Computed values

| Formula | Case | Method | Remark | Result |
|---|---|---|---|---|
| gaseous W(NH2) | name: amidotungsten | ωB97X-D3(BJ) | a ground state's spin is unsure | d(W–N) 1.881 Å |
| gaseous W(N2) | name: (dinitrogen)tungsten | ωB97X-D3(BJ) | a ground state's spin is unsure | center-to-ligand W-N separation 1.983 Å |
| protonolysis reaction WCl5(g) + N2H4(g) → W(NH2NH)Cl4(g) + HCl(g) | - | ωB97X-D3(BJ) | - | new W–N bond length in the first product 1.98 Å; Mayer bond order of the first product's new tungsten–nitrogen bond 1.58; Hirshfeld charge of W in the first product 0.51 e; H-Cl distance (new bond, second product) 1.28 Å; Mayer's bond order for the new hydrogen-chlorine bond in the second-listed product 0.99 |
| gaseous W(NtBu)2⁺ | doublet, cation of: bis(tert-butylimido)tungsten | ωB97X-D3(BJ) | - | center-to-ligand W-N separation 1.713 Å; θ(N–W–N) 110 ° |